At the r²SCAN+rVV10 level, an isolated slab with 8 metal-atom layers built from bulk ferroelectric Pca21 ZrO$_{2}$ in the (101) orientation (polarization axis c, +3% applied biaxial strain, 1 OH⁻ bound to the positively poled surface and as many H⁺ to the negatively poled one per 39 Å² cell) (remark: not checked against measurements; sensitive to the arrangement of H) shows a vacuum-level shift on going from the negatively to the positively polarised face of 1.55 eV and a change in ionization potential relative to the bare film (from the bulk VBM, averaged over both surfaces) of 0.36 eV.

According to r²SCAN+rVV10, an isolated slab with 5 metal-atom layers built from bulk ferroelectric Pca21 Hf$_{0.5}$Zr$_{0.5}$O$_{2}$ in the (111) orientation (c-axis polarization, alternating hafnium and zirconium planes, H$_{2}$O uptake of 3 per 45 Å² per side) (remark: not checked against measurements; sensitive to the arrangement of H) has a vacuum-level shift on going from the negatively to the positively polarised face of -1.80 eV and a change in ionization potential relative to the bare film (from the bulk VBM, averaged over both surfaces) of -0.74 eV.

At the PBEsol on r²SCAN+rVV10 geometries level, an isolated slab with 8 metal-atom layers built from bulk ferroelectric Pca21 HfO$_{2}$ in the (011) orientation (polar axis along c, 5 H$_{2}$O adsorbed on each surface per 37 Å² cell) (remark: not checked against measurements; some molecules are loosely bound and turn easily; sensitive to the arrangement of H) shows a vacuum-level shift on going from the negatively to the positively polarised face of -2.28 eV.